Calculated properties

## Pd3In (Pm-3m, No. 221)
RPBE results
a-axis length: 4.0771 Å

## LaMgCu2 (P63/mmc, No. 194)
r2SCAN results
a-axis length: 4.550 Å
c-axis length: 9.321 Å
experimental value: a = 4.67, c = 8.873 Å (ZrPt2Al type)